First-principles data

monoclinic ordered In0.4Ga0.6P (010) surface (Cm, no. 8), d_slab = 4.0 Å by r2SCAN meta-GGA -> ionization potential (IP) 5.74 eV
orthorhombic KNaTe (potassium sodium telluride) (Pnma, no. 62), (001) face, d_slab = 18.5 Å by DFT (PBEsol) -> ionization potential (IP) 3.58 eV
Sc2SeTeS, sheet by DFT (PBE) (remark: doubtful) -> ionization potential (IP) 5.71 eV
monoclinic ordered Bi2S1.5Te1.5 (010) surface (Cm, no. 8), d_slab = 6.3 Å by RPBE+D3 (remark: doubtful: the cell's symmetry or starting geometry may have kept it from a lower structure) -> ionization potential (IP) 4.83 eV
double perovskite LiBa2ReO6 (110) surface, d_slab = 11.4 Å by DFT (PBEsol) -> ionization potential (IP) 5.60 eV
tetragonal RbAuO (rubidium gold oxide) (I4/mmm, no. 139), (110) face, d_slab = 14.0 Å by DFT (PBEsol) -> ionization potential (IP) 3.30 eV
α-cristobalite silicon(IV) oxide (001) surface (P41212, no. 92), d_slab = 7.1 Å by r2SCAN+D4 -> ionization potential (IP) 8.45 eV; vs expt.: SiO2 (amorphous): ionisation energy 9.4 eV
orthorhombic BaAg2TiSe4 (barium silver titanium selenide) (I222, no. 23), (001) face, d_slab = 4.2 Å by DFT (PBEsol) -> ionization potential (IP) 5.64 eV